Simulation summary

At the BEEF-vdW level, Ni substituting for Al in beta-Al2TiO5 [Cmcm] (1 in 12) (remark: doubtful: it includes the strain energy of another functional's geometry) shows a substitution energy of 6.51 eV.
At the HSE06 level, the (100) surface of Zn2In3 [No. 127] (d_slab = 7.2 Å) shows a DOS within ~0.2 eV of EF of 0.306 states/eV per atom.
According to WC, the (100) surface of TaRhNiCu [No. 119] (d_slab = 7.6 Å) has a DOS within ~0.2 eV of EF of 0.856 states/eV per atom.
According to MACE-MPA-0 (machine-learned potential), Zr3RuZn2 [No. 164] has a second-order elastic constant C44 of 35.66 GPa, a VRH Poisson's ratio of 0.356, a longitudinal acoustic velocity (polycrystalline average) of 4.936 km s⁻¹, a transverse sound velocity vt of the polycrystalline aggregate of 2.336 km s⁻¹ and a θD from elastic constants of 297.6 K.
According to PBEsol, V substituting for Ir in IrO2 [P42/mnm] (1 in 8) has a DOS within ~0.4 eV of EF of 0.454 states/eV per atom, a spin polarization near the Fermi level of 10.67 % and a highest spin magnetic moment among all atomic sites of 0.679 Bohr magnetons.
At the OFR2 level, Sc3Sn5 [P-62m] (remark: doubtful: it includes the strain energy of another functional's geometry) shows a ΔHf of -0.39 eV per atom.
According to PBEsol, a ruthenium substitutional on gallium (RuGa) in chalcopyrite copper gallium diselenide [No. 122] (sublattice concentration 1/8) has a calculated occupied-unoccupied gap of 0.000 eV.
According to r²SCAN, SnZr2STe4Se [No. 8] (remark: doubtful: it relaxed to a cell whose proportions differ from the given one's by over 8%) has a transverse sound velocity vt of the polycrystalline aggregate of 1.461 km s⁻¹ and a θD from elastic constants of 152.6 K.